Simulation summary

At the r2SCAN+rVV10 level, Lu-doped monoclinic Hf0.5Zr0.5O2 (P21/c) with Lu on 6.25% of cation sites and charge-compensating vacancies on 1.56% of O sites (-2% biaxial strain relative to the polar phase's (001) plane, lowest-energy orientation for this phase, one Hf15Zr15Lu2O63 SQS cell) (remark: not checked against measurements) shows a mean static permittivity (at fixed strain) of 17.3, a static permittivity normal to the film (at fixed strain, with its long axis along the film's normal and its twofold axis in the film's plane) of 15.1, a mean optical permittivity of 4.70, a lowest principal static permittivity (at fixed strain) of 14.8, a middle principal static permittivity (at fixed strain) of 18.3 and a highest principal static permittivity (at fixed strain) of 18.8.
According to r2SCAN+rVV10, the reaction RuO4 → RuO4* (in which the surface's Si-N bond parts) at a full inhibitor layer of butylamine (bound by BuNH2 → C4H11N*; 1.7 per nm²), less one molecule per cell, on non-crystalline Si3N4 with 4.3 surface NH2 and 4.3 surface NH per square nanometer (cell footprint 1.16 nm²) (remark: not checked against measurements; a lower path may exist; from a constrained structure, not a true saddle; its edge-sharing tetrahedra may be unusually reactive; one patch of a glass that a learned potential made; the slab has a lower form) has a transition-state energy (relative to the separated reactants) of 1.53 eV and a shift of the transition-state energy by the inhibitor (inhibited less uninhibited surface, each at its best site) of 1.13 eV.
According to GGA-PBEsol, Mo/Ru(10-10) (single adatom) has a distance to the nearest Ru atom (at the easiest hop's saddle) of 2.26 Å, a height above the clean surface's outermost atom (at the easiest hop's saddle) of 1.39 Å, a Bader charge (at the easiest hop's saddle) of 0.47 e and a magnitude of its Hirshfeld spin moment (at the easiest hop's saddle) of 0.00 μB.
According to rev-vdW-DF2, the band of the bend of OH bonded to two Hf (the highest in wavenumber of 3 such; one mode per cell) at the reacting site after the step O-H* + SiMe3(NMe2) → O-SiMe3* + HNMe2 on (001) facet of monoclinic HfO2 hydroxylated to 7.6 bridging OH sites per nm² (cell covering 1.1 square nanometres) (remark: not checked against measurements; the product may have lower forms) has an infrared intensity (per cell, field normal to the surface) of 0.2 km/mol.
At the r2SCAN meta-GGA level, Al substituting for Cu at the (112)[1-10] symmetric tilt grain boundary in θ-CuAl2 (substituting for Cu 1.5 Å from the boundary plane, one antisite atom per 0.83 nm²) (remark: not checked against measurements) shows a segregation energy from a substitutional site in bulk CuAl2 (negative if bound) of 0.07 eV.
According to ωB97X-D3(BJ), the reactant complex of the gas-phase abstraction Ru(chd)(CO)3 + NH2 → Ru(cyclo[CH2CHCHCHCHCH])(CO)3 + NH3 (doublet; chd: 1,3-cyclohexadiene) has an entropy at 298 K and 1 bar relative to the separated reactants of -90.2 J/(mol K), a total Hirshfeld charge on the first reactant's atoms of -0.01 e and a net spin population on the first reactant's atoms of 0.02.
At the ωB97M-V//ωB97X-D3(BJ) level, the gas-phase dissociation AlMe2(iPr)⁻ → AlMe(iPr)⁻ + CH3 (remark: not checked against measurements; the ion is at best metastable) shows a dissociation energy at 0 K of 2.53 eV.
According to transition-state theory on r2SCAN+rVV10, the reaction MoOCl4 → MoOCl3* + Cl* at a full inhibitor layer of acetic acid (bound by AcOH → C2H3O2* + ½ H2; 7.4 per nm²) on clean W(110) surface (supercell area 1.48 nm², p_gas = 10 Pa) (remark: not checked against measurements; each molecule is taken to wait as the bound ion; from a constrained structure, not a true saddle; the inhibitors move aside, over an unknown barrier; the top may be a constrained point on the way into the layer; with estimated vibrations) has a log10 of the reverse rate constant in s⁻¹ (400 °C) of 1.9.
At the ωB97M-V//PBE0-D3(BJ) level, gaseous ZrEt (remark: a ground state's spin is unsure) shows a ground-state spin multiplicity of 2.
At the ωB97M-V//ωB97X-D3(BJ) level, dissociative ionization of gaseous SbCl3(OH2) by electron impact to give SbCl3 + H2O⁺ + 2 e⁻ (remark: not checked against measurements) shows a thermochemical threshold energy at 0 K of 12.79 eV.
At the LAK + Landauer transport level, H at the asymmetric 52.2° grain boundary (3 -4 0)/(2 -11 10) (Σ75) in fcc Cu (lowest arrangement found, 2.09 solute atoms per nm²) (remark: the same calculation in r2SCAN missed its lab check on pure metals' clean boundaries; the solute changed the boundary's structure; may depend on the cell's size; may not be converged) shows a specific resistance added to the clean boundary's of 0.030 fΩ m², a specific resistance of 0.232 fΩ m², a mean electron reflection probability of 21.3 % and a Landauer conductance per area of 0.9181 ×10¹⁵ S/m².
At the GGA-PBEsol level, S at the Σ13 (510) symmetric tilt boundary with a [001] tilt axis in bcc molybdenum (1.32 solutes per nm² of boundary) (remark: the same calculation in r2SCAN missed its lab check) shows a segregation energy from its most stable site in bulk Mo (negative if bound) (most stable site) of -2.71 eV.
At the r2SCAN meta-GGA level, an O atom (bonded to 1 In and 2 Zn; to 2 In and 2 Zn without the defect; 3.48 Å from the defect) at an O vacancy (charge 0; the missing O was bonded to 2 In and 1 Zn; nearest metals In at 1.8 Å, Zn at 2.2 Å, In at 2.5 Å, Ga at 3.3 Å and In at 3.6 Å) in InGaZnO4 (amorphous, low density, 4.75 g/cm³) (remark: not checked against measurements; a learned potential made the glass; includes a lasting rearrangement of the glass; with the core hole its sign may differ) shows an initial-state O 1s binding-energy shift (relative to its element's mean in the defect-free film) of -0.56 eV and an initial-state O 1s binding-energy shift (relative to the same atom without the defect) of -0.55 eV.
According to r2SCAN+rVV10, the etch step *RhF2 + *F → RhF3(g) (the Rh is an adatom, and takes F from the terrace) on F-covered Rh(111) (4.0 F atoms per nm² on the terrace) (simulation cell with a 0.99 nm² cross-section parallel to the surface) (remark: not checked against measurements; its electronic state is in doubt; r2SCAN+rVV10's magnetism here may be an artefact) has an activation barrier of 0.37 eV and a reverse barrier (from an intermediate) of 0.16 eV.
According to r2SCAN meta-GGA, a freestanding NW (wire axis ∥ [110], D = 0.86 nm) of rhodium silicide (P2_13, no. 198) (30-atom Rh15Si15 repeat unit) has a share of the bulk's bonds lost in the ideal cut (bonds of up to 2.98 Å) of 29 % and a share of undercoordinated atoms in the ideal cut of 80 %.
At the HISS level, one Cl atom replacing one O atom in amorphous In-Ga-Zn oxide (In:Ga:Zn atomic ratio 1:3:6) (O site originally coordinated by three In (2.12, 2.29, 2.41 Å) and one Zn (2.15 Å)) (remark: a learned potential made the glass; not checked against measurements; one site in one model; includes a lasting rearrangement of the glass) shows a reaction energy of filling the O vacancy (negative if favourable) (from ½Cl2, charge 0 when empty and +1 when filled, Fermi level at the conduction band minimum) of -2.72 eV and a reaction energy of filling the O vacancy (negative if favourable) (from ½Cl2, charge +2 when empty and +1 when filled, Fermi level at the conduction band minimum) of -3.02 eV.
At the DD-RSH-CAM level, interstitial Mg in beta-MoSi2 (P6222) (remark: this charge state isn't settled) shows a distance from the Mg atom to its nearest neighbour, Si (charge +2) of 2.26 Å and a distance from the Mg atom to its nearest neighbour, Si (charge +1) of 2.27 Å.
According to LC-ωPBE-D3(BJ)/SMD//B3LYP-D4 with no outer waters, the aqueous conversion of [In(NH2OH)(OH)(H2O)4]²⁺ (octahedral, singlet, ligand bound by 1 O on N, protonated at amine N) to [In(NH2OH)(OH)(H2O)5]²⁺ (pentagonal bipyramidal, singlet, ligand bound by 1 amine N, protonated at O on N) (balanced by liquid water; ligand, in any protonation state: hydroxylamine) (remark: not checked against measurements) has a standard Gibbs energy change at 25 °C of 31.8 kJ/mol.
According to ωB97M-V//ωB97X-D3(BJ), ion-pair production in the gas phase (e + Co(CO)(NO)(N2) → Co(CO)(N2)⁺ + NO⁻ + e) (remark: not checked against measurements; spin-contaminated) has a thermochemical threshold energy at 0 K of 7.84 eV.
According to harmonic transition-state theory on optB88-vdW//rev-vdW-DF2, the splitting of adsorbed CH3C(C)CH into adsorbed CH2C(C)CH and one hydrogen adatom on the nitrogen-terminated (10-11) plane of epsilon-phase TaN (remark: the same calculation in rev-vdW-DF2 missed its lab check on barriers) has a log10 of the forward rate constant in s⁻¹ (200 °C) of -0.5, a log10 of the forward rate constant in s⁻¹ (300 °C) of 1.7, a log10 of the forward rate constant in s⁻¹ (400 °C) of 3.2 and a log10 of the backward rate constant in s⁻¹ (300 °C, per site at unit coverages) of 1.6.
According to CCSD(T)//PBE0-D3(BJ), the gas-phase reaction HfCl3(NMe2) → HfCl3 + NMe2 (remark: not checked against measurements) has a bond dissociation enthalpy at 298 K of 410.6 kJ/mol.
At the ωB97X-D3(BJ) level, the product complex of the gas-phase ligand exchange Mo(CH2CHCH2)Cp(CO)2 + AlH3 → MoHCp(CO)2 + AlH2(CH2CHCH2) (calculated as a singlet) shows a Al-C distance (bond that the reaction forms) of 1.97 Å and a Al-C Mayer bond order (bond that the reaction forms) of 1.06.
At the a collision-limit estimate on ωB97M-V//PBE0-D3(BJ) level, the gas-phase reaction GaMe2I → GaMe2 + I (remark: not checked against measurements) shows a log10 of an upper bound on the high-pressure rate constant in s⁻¹ (200 °C) of -18.7, a log10 of an upper bound on the high-pressure rate constant in s⁻¹ (300 °C) of -12.6 and a log10 of an upper bound on the high-pressure rate constant in s⁻¹ (400 °C) of -8.3.
According to DFT-LDA, polar orthorhombic (Pca21) Hf0.5Zr0.5O2 with N on 1.56% of the anion sites and F on 1.56% of the anion sites (stress-free, Hf16Zr16O62NF SQS supercell, one configuration) (remark: not checked against measurements) has a lattice constant a of 5.198 Å, a lattice constant b of 5.001 Å and a lattice constant c of 5.022 Å.
At the r2SCAN+rVV10 level, a Zn atom (in C2H5Zn; bonded to C, and to 3 O of the surface) of reacted ZnEt2 (split into C2H5Zn (on O) and C2H5 (on Al)) on OH-terminated amorphous Al2O3 (7.2 OH nm⁻²) (at a coverage of 0.45/nm²) (remark: one small patch, and a learned potential made the glass; the surface is metastable, as it has a lower form; other products may be lower) shows a bond length Zn-C of 1.96 Å, a shortest bond length Zn-O (to the surface) of 2.17 Å, a longest bond length Zn-O (to the surface) of 2.21 Å and a height above the adsorbate-free surface's top heavy atom of -0.6 Å.
According to B2GP-PLYP-D3(BJ)//ωB97X-D3(BJ), the gas-phase dissociative electron attachment e⁻ + CHF=CH → C2HF + H⁻ (parent molecule: 2-fluorovinyl radical) (remark: not checked against measurements) has a thermochemical threshold energy at 0 K of 1.47 eV.
At the r2SCAN + Landauer transport level, C at the asymmetric 52.2° grain boundary (3 -4 0)/(2 -11 10) (Σ75) in fcc Ir (lowest arrangement found, 3.61 solute atoms per nm²) (remark: this method missed its lab check on pure metals' clean boundaries) shows a specific resistance added to the clean boundary's of 0.080 fΩ m², a specific resistance of 0.667 fΩ m², a mean electron reflection probability (incident from the (3 -4 0) grain) of 57.8 %, a mean electron reflection probability (incident from the (2 -11 10) grain) of 57.1 % and a Landauer conductance per area of 0.8614 ×10¹⁵ S/m².
According to PBE0-D3(BJ), the gas-phase reaction SnMe3(dmp) → SnMe3 + dmp (dmp: 3-dimethylaminopropyl) has a Sn-C distance to the leaving ligand in the reactant of 2.164 Å, a Sn-N distance to the leaving ligand in the reactant of 3.173 Å, a total Wiberg-Mayer bond order to the leaving ligand of 0.89, a relaxed force constant of the bond that breaks of 202 N/m, a Bader charge on the leaving ligand in the reactant of -0.38 e and an electronic dissociation energy to unrelaxed fragments of 332 kJ/mol.
According to rev-vdW-DF2, SiF2 adsorbed on Si/Ti-terminated C54-TiSi2(131) (axes a < b < c) has a shortest bond from adsorbate F to surface Ti of 2.08 Å, a shortest bond from adsorbate Si to surface Si of 2.35 Å, a shortest bond from adsorbate Si to surface Ti of 2.79 Å and a longest F-Si bond length within the adsorbate of 1.81 Å.
At the HSE06 (partly with r2SCAN force constants) + T-matrix and Boltzmann transport level, W substituting for B (W_B) in zinc-blende boron phosphide (defect conc. 1E20/cm3, q = +1, 2 unpaired e⁻, excl. free-carrier scattering) (remark: the same calculation in r2SCAN missed its lab check on dopants that give free carriers; leaves out scattering by the defect's spin or reorientation; from a small supercell, whose images affect the defect strongly) shows a mean phonon-defect scattering rate from the force-constant change alone (1.5 THz) of 0.16 ns⁻¹, a mean phonon-defect scattering rate from the force-constant change alone (2 THz) of 0.52 ns⁻¹, a mean phonon-defect scattering rate from the force-constant change alone (3 THz) of 3.0 ns⁻¹, a mean phonon-defect scattering rate from the force-constant change alone (4 THz) of 12 ns⁻¹, a mean phonon-defect scattering rate from the force-constant change alone (6 THz) of 260 ns⁻¹ and a mean phonon-defect scattering rate from the force-constant change alone (8 THz) of 190 ns⁻¹.
According to r2SCAN-D4//ωB97X-D3(BJ), the gas-phase protolysis Pt(MeCp)(CH3)3 + HN(CH3)2 → Pt(N(CH3)2)(MeCp)(CH3)2 + CH4 (remark: the same calculation in ωB97M-V missed its lab check on activation energies) has an activation enthalpy at 298 K (from separated reactants, singlet path) of 148.5 kJ/mol.
At the transition-state theory on rev-vdW-DF2//r2SCAN+rVV10 level, the reaction Hf-O-H* + HfCl4 → Hf-O-HfCl3* + HCl (next cycle's ligand exchange; following O-H* + HfCl4 → O-HfCl3* + HCl and then O-HfCl3* + H2O → O-HfCl2(OH)* + HCl and then O-HfCl2(OH)* + H2O → O-HfCl(OH)2* + HCl and then O-HfCl(OH)2* + H2O → O-Hf(OH)3* + HCl; the grafted Hf is bonded to one O and one OH of the surface) on α-cristobalite SiO2(101) with 4.9 single silanols per nm² (1.63 nm² cell) (remark: r2SCAN+rVV10 missed its lab check on barriers; a lower path may exist) shows a log10 of the rate constant of crossing the barrier in s⁻¹ (from the adsorbed state, 100 °C) of -0.9, a log10 of the rate constant of crossing the barrier in s⁻¹ (from the adsorbed state, 200 °C) of 2.1, a log10 of the rate constant of crossing the barrier in s⁻¹ (from the adsorbed state, 300 °C) of 4.0 and a log10 of the rate constant of crossing the barrier in s⁻¹ (from the adsorbed state, 400 °C) of 5.4.